Simulation summary

Calculations on the third intermediate in the aqueous cleavage of the Si-O bond of SiF3-OZr(OH)3 (a cluster model of a silicate of Zr) by HF2⁻ (3 further explicit waters, etchant at 1 mol/L, associative path; at this point: adduct) with ωB97M-V/SMD//B3LYP-D4 yield a Si-O Wiberg bond order (bond to the leaving group) of 0.47, an IAO net charge q(Si) of the central atom of 2.00 e and an IAO partial charge of the leaving oxygen atom of -0.83 e.
Calculations on the second transition state in the aqueous cleavage of the Si-O bond of Si(OSiH3)(OH)F-OSiH3 (a cluster model of SiO2) by HO2⁻ (keeping its O-O bond) (3 further explicit waters, etchant at 1 mol/L, associative path; at this point: Si-O breaks) with ωB97M-V/SMD//B3LYP-D4 yield a Si-O Wiberg bond order (bond to the leaving group) of 0.16, an IAO net charge q(Si) of the central atom of 1.94 e and an IAO partial charge of the leaving oxygen atom of -1.02 e.